At the r²SCAN molecular dynamics level, the oxygen recoil atom in SiO₂ (silicon dioxide) (α-quartz lattice, CN = 2 (Si), N_atoms = 180, T = 0 K, angle of recoil to [101̄0] ≈ 3°, to an outward bond vector = 28°, impact parameter b = 0.8 Å for Si at 1.4 Å along the recoil direction) shows a peak kinetic energy of any non-PKA atom (32.6 eV recoil) of 9.7 eV, a peak kinetic energy of any non-PKA atom (35.7 eV recoil) of 10.5 eV, a peak kinetic energy of any non-PKA atom (39.1 eV recoil) of 11.2 eV and a peak kinetic energy of any non-PKA atom (42.8 eV recoil) of 12.1 eV.